Calculated properties

[DFT-r2SCAN] Pd32N (Pm-3m), no spin: theoretical density = 11.67 g/cm^3, cohesive energy (E_coh) = 4.07 eV per atom, total density of states (TDOS) at EF = 1.781 per eV per atom
[DFT-r2SCAN] ZnInON (Pca21): theoretical density = 6.38 g/cm^3, energy relative to competing phases = 33 meV per atom, cohesive energy (E_coh) = 3.71 eV per atom
[r2SCAN+rVV10] Bi3GeS6 (R-3): theoretical density = 5.79 g/cm^3, energy relative to competing phases = 103 meV per atom, cohesive energy (E_coh) = 3.32 eV per atom
[DFT-r2SCAN] SrAl2O4 (P6322): theoretical density = 3.49 g/cm^3, energy relative to competing phases = 45 meV per atom, cohesive energy (E_coh) = 6.18 eV per atom
[DFT-r2SCAN] La7PdNb24O72 (P1): theoretical density = 5.07 g/cm^3, energy relative to competing phases = 34 meV per atom, cohesive energy (E_coh) = 6.77 eV per atom
[DFT-r2SCAN] La2Ti2SiO9 (C2/m): theoretical density = 5.18 g/cm^3, energy relative to competing phases = -6 meV per atom, cohesive energy (E_coh) = 6.91 eV per atom
[r2SCAN+U] HgNi7Al16O32 (Cm): theoretical density = 4.79 g/cm^3, energy relative to competing phases = 68 meV per atom
[optB86b-vdW] NaInO (C2/m): theoretical density = 4.84 g/cm^3, energy relative to competing phases = 71 meV per atom, total density of states (TDOS) at EF = 0.09 per eV per atom
[DFT-r2SCAN] LiNiPt2O6 (C2/m): theoretical density = 7.97 g/cm^3, energy relative to competing phases = 70 meV per atom, cohesive energy (E_coh) = 4.43 eV per atom
[DFT-PBEsol] Ca3Pt2Ga (Fd-3m): theoretical density = 7.38 g/cm^3, energy relative to competing phases = 160 meV per atom, total density of states (TDOS) at EF = 0.56 per eV per atom
[DFT-r2SCAN] Zr2Be2Zn (P4/mbm): theoretical density = 5.72 g/cm^3, energy relative to competing phases = -9 meV per atom, cohesive energy (E_coh) = 4.35 eV per atom, total density of states (TDOS) at EF = 0.27 per eV per atom
[DFT-r2SCAN] Li3Cu6Al (P21/m): theoretical density = 5.77 g/cm^3, energy relative to competing phases = 55 meV per atom, cohesive energy (E_coh) = 3.22 eV per atom, total density of states (TDOS) at EF = 0.25 per eV per atom
[r2SCAN+rVV10] Cu3AuAl4Te8 (P1): theoretical density = 5.69 g/cm^3, energy relative to competing phases = 13 meV per atom, cohesive energy (E_coh) = 3.57 eV per atom
[DFT-r2SCAN] Ti3GaO (Pm-3m): theoretical density = 5.52 g/cm^3, energy relative to competing phases = 123 meV per atom, cohesive energy (E_coh) = 5.28 eV per atom, total density of states (TDOS) at EF = 0.73 per eV per atom
[r2SCAN+rVV10] Sr2Ga (Pnma): theoretical density = 3.45 g/cm^3, energy relative to competing phases = 8 meV per atom, cohesive energy (E_coh) = 2.64 eV per atom, total density of states (TDOS) at EF = 0.46 per eV per atom
[DFT-r2SCAN] Ba2SiTe4 (P21/m): theoretical density = 5.05 g/cm^3, energy relative to competing phases = -4 meV per atom, cohesive energy (E_coh) = 3.83 eV per atom; vs experimental value: density 5.22 g/cm³ (monoclinic)
[DFT-HSE06] Co16FeGe7O32 (Cm): theoretical density = 5.81 g/cm^3, energy relative to competing phases = 13 meV per atom
[DFT-r2SCAN] LiSbTeO6 (R3): theoretical density = 5.92 g/cm^3, energy relative to competing phases = 14 meV per atom, cohesive energy (E_coh) = 4.04 eV per atom
[r2SCAN+rVV10] Ba(PF6)2 (P-4m2): theoretical density = 3.21 g/cm^3, energy relative to competing phases = 17 meV per atom, cohesive energy (E_coh) = 4.49 eV per atom
[DFT-r2SCAN] HfPd5 (Cmmm): theoretical density = 12.65 g/cm^3, energy relative to competing phases = -16 meV per atom, cohesive energy (E_coh) = 5.13 eV per atom, total density of states (TDOS) at EF = 0.29 per eV per atom
[DFT-r2SCAN] Sc11Cu4Al9 (Cmmm): theoretical density = 3.75 g/cm^3, energy relative to competing phases = 2 meV per atom, cohesive energy (E_coh) = 4.30 eV per atom, total density of states (TDOS) at EF = 0.58 per eV per atom
[DFT-r2SCAN] LaRh5Si2 (Immm): theoretical density = 9.17 g/cm^3, energy relative to competing phases = 17 meV per atom, cohesive energy (E_coh) = 5.90 eV per atom, total density of states (TDOS) at EF = 0.49 per eV per atom
[DFT-r2SCAN] W2Si (Fddd): theoretical density = 15.21 g/cm^3, energy relative to competing phases = -1 meV per atom, cohesive energy (E_coh) = 7.03 eV per atom, total density of states (TDOS) at EF = 0.39 per eV per atom
[DFT-r2SCAN] ZrTi4N6 (Cmcm): theoretical density = 5.48 g/cm^3, energy relative to competing phases = 0 meV per atom, cohesive energy (E_coh) = 6.66 eV per atom, total density of states (TDOS) at EF = 0.35 per eV per atom
[DFT-r2SCAN] YNiCu (Cmcm): theoretical density = 7.00 g/cm^3, energy relative to competing phases = 22 meV per atom, cohesive energy (E_coh) = 4.50 eV per atom, total density of states (TDOS) at EF = 0.57 per eV per atom
[r2SCAN+rVV10] SbAs3Se6 (P-1): theoretical density = 5.06 g/cm^3, energy relative to competing phases = 11 meV per atom, cohesive energy (E_coh) = 2.98 eV per atom
[DFT-r2SCAN] TiSb (Fm-3m): theoretical density = 6.38 g/cm^3, energy relative to competing phases = 163 meV per atom, cohesive energy (E_coh) = 4.02 eV per atom, total density of states (TDOS) at EF = 0.70 per eV per atom
[DFT-r2SCAN] CaLaMgNbO6 (Pc), spin polarization neglected: theoretical density = 5.29 g/cm^3, cohesive energy (E_coh) = 6.44 eV per atom
[DFT-r2SCAN] Aurivillius-phase BaBi2Ta2O9 (I4/mmm): theoretical density = 9.18 g/cm^3, energy relative to competing phases = 17 meV per atom, cohesive energy (E_coh) = 5.99 eV per atom
[DFT-r2SCAN] BaLaTe4 (Pmma): theoretical density = 6.28 g/cm^3, energy relative to competing phases = 66 meV per atom, cohesive energy (E_coh) = 3.97 eV per atom, total density of states (TDOS) at EF = 0.40 per eV per atom
[DFT-r2SCAN] NaNb3O6 (Immm): theoretical density = 5.53 g/cm^3, cohesive energy (E_coh) = 6.45 eV per atom, total density of states (TDOS) at EF = 0.105 per eV per atom
[DFT-r2SCAN] HfTiN (Imma): theoretical density = 9.44 g/cm^3, energy relative to competing phases = 18 meV per atom, cohesive energy (E_coh) = 6.67 eV per atom, total density of states (TDOS) at EF = 0.49 per eV per atom